Task: estimate the transition-state theory on rev-vdW-DF2//r2SCAN+rVV10 result for the reaction N-H* + MoCl5 → N-MoCl4* + HCl at a full inhibitor layer of benzotriazole (bound by benzotriazole + NH2* → C6H4N3* + NH3; 3.4 per nm²), less one molecule per cell, on amorphous Si3N4 surface with 4.3 NH2 nm⁻² and 4.3 NH nm⁻² (in-plane cell area 1.16 nm², pressure of the gas 10 Pa) (remark: not checked against measurements; from a constrained structure, not a true saddle; its edge-sharing tetrahedra may be unusually reactive; one patch of a glass that a learned potential made; the products lie above the transition state; the slab has a lower form; with estimated vibrations).
Answer: kB T² d ln k/dT for the reaction from the adsorbed state at 400 °C 0.52 eV, log10 of the rate constant from the adsorbed state in s⁻¹ at 400 °C 9.3 and log10 of the reactive sticking coefficient at 400 °C -2.2